{"formula": "gallium(II) selenide", "case": "2D form", "xc": "HSE06@PBE", "E_vac − E_CBM [eV]": 3.71}
{"formula": "indium gallium aluminum phosphide In2GaAlP4", "sg": "No. 8", "xc": "DFT (PBE)", "m_e* [mₑ]": 0.10}